Simulation summary

| Formula | System | Functional | Remark | Result |
|---|---|---|---|---|
| hydroxylated (101) face of α-cristobalite SiO2 with 4.9 OH nm⁻² present as single silanols | band of the symmetric N-C stretch of CH3 bonded to N (3 modes per cell) at the reacting site after the step Mg-O-H* + Hf(NMe2)4 → Mg-O-Hf(NMe2)3* + HNMe2 (earlier: MgCp2 binds at O-H and loses Cp as CpH, then H2O replaces the grafted group's Cp with OH, releasing CpH), 1.6 nm² cell | DFT-PBEsol | not checked against measurements; the product may have lower forms | infrared intensity per cell for polarization perpendicular to the surface 17 km/mol |
| (10-10)-oriented β-Si3N4 with 4.5 NH2 and 4.5 NH surface species per nm² | band of the rock of NH2 bonded to Si (6 modes per cell) at the reacting site before the step N-H* + HfCl4 → N-HfCl3* + HCl, 1.3 nm² cell | rev-vdW-DF2 | not checked against measurements | infrared intensity per cell for polarization perpendicular to the surface 1.2 km/mol |
| Si0.5Ge0.5(100), with OH on each dimer's Si and H on its Ge, on alternate sides of the row | band of the Ge-H stretch of GeH bonded to Ge and two Si (one mode per cell) at the reacting site after the step O-H* + MoO2Cl2 → O-MoO2Cl* + HCl, 1.2 nm² cell | r2SCAN+rVV10 | not checked against measurements; one random arrangement of the alloy; the product may have lower forms | infrared intensity per cell for polarization perpendicular to the surface 20 km/mol |
| Si(100)-(2×1):H with one H bonded to each Si of every dimer | band of the bend of SiH bonded to three Si (6 modes per cell) at the reacting site before the step Si-H* + Si(nPr)Cl3 → Si-Si(nPr)Cl2* + HCl, 1.2 nm² cell | r2SCAN+rVV10 | not checked against measurements | infrared intensity per cell for polarization perpendicular to the surface 0.7 km/mol |
| (-111) facet of monoclinic HfO2 hydroxylated to 2.3 terminal and 2.3 bridging OH sites per nm² | band of the Hf-O stretch of OH bonded to Hf (one mode per cell) at the reacting site before the step O-H* + Si2Cl6 → O-Si(SiCl3)Cl2* + HCl (SiCl3 = trichlorosilyl), 1.3 nm² cell | r2SCAN+rVV10 | not checked against measurements; less sure, as it couples to atoms that were held | infrared intensity per cell for polarization perpendicular to the surface 26 km/mol |
| AlN(10-10), with one OH on each top Al and one H on each top N | band of the bend of NH bonded to three Al (the higher in wavenumber of 2 such; one mode per cell) at the reacting site before the step O-H* + HfCl4 → O-HfCl3* + HCl, 0.9 nm² cell | rev-vdW-DF2 | not checked against measurements | infrared intensity per cell for polarization perpendicular to the surface 0.0 km/mol |
| Mo(110) (clean) | band of the antisymmetric Mo-O stretch of O bonded to C and three Mo (one mode per cell) at the reacting site before the step OMe* → H2C=O* + H* (earlier: OMe is adsorbed alone), 1.1 nm² cell | DFT-PBEsol | not checked against measurements | infrared intensity per cell for polarization perpendicular to the surface 0.0 km/mol |
| a-InGaZnO4 (6.9 OH/nm²) | band of the O-H stretch of weakly hydrogen-bonded OH bonded to Ga (one mode per cell) at the reacting site before the step O-H* + O-AlMe2* → (O)2AlMe* + CH4 (earlier: AlMe3 monomer binds at O-H and loses Me as CH4), 1.2 nm² cell | r2SCAN+rVV10 | not checked against measurements; one small patch, and a learned potential made the glass; noisy force constants | infrared intensity per cell for polarization perpendicular to the surface 17 km/mol |
| Ir(111) (clean) | band of the C-H stretch of CH bonded to two C, Ir and Ru (one mode per cell) at the reacting site after the step Ru(EtCp)2 → C14H17Ru* + H* (Ru(EtCp)2 dissociates at a C-H bond of an ethyl's CH3), 1.0 nm² cell | DFT-PBEsol | not checked against measurements; the product may have lower forms | infrared intensity per cell for polarization perpendicular to the surface 6.2 km/mol |
| hydroxylated α-Al2O3(0001) slab bearing 15.3 bridging OH per square nanometer of surface | band of the antisymmetric Si-C stretch of CH3 bonded to Si (mixed with the Al-O stretch of OH bonded to two Al; rock of CH3 bonded to Si; 2 modes per cell) at the reacting site before the step O-SiMe3* + TiCl4 → O-TiCl3* + SiMe3Cl (earlier: SiMe3(NMe2) binds at O-H and loses NMe2 as HNMe2), 1.4 nm² cell | rev-vdW-DF2 | not checked against measurements | infrared intensity per cell for polarization perpendicular to the surface 7.0 km/mol |
| bare Ru(0001) | band of the symmetric Ru-C stretch of CH bonded to two C and Ru (mixed with the skeletal bend at CH bonded to two C and Ru; one mode per cell) at the reacting site before the step C5H5* → C5H4* + H* (earlier: Cp is adsorbed alone), 1.0 nm² cell | rev-vdW-DF2 | not checked against measurements | infrared intensity per cell for polarization perpendicular to the surface 0.1 km/mol |
| clean p(2×2)-reconstructed Ge(100) surface with asymmetric dimers | band of the Ge-N stretch of N bonded to two C and Ge (one mode per cell) at the reacting site after the step SiMe3(NMe2) → SiMe3* + NMe2*, 1.3 nm² cell | DFT-PBEsol | not checked against measurements; the product may have lower forms; rough, from few k-points | total in-plane IR intensity per cell (both components added) 42 km/mol |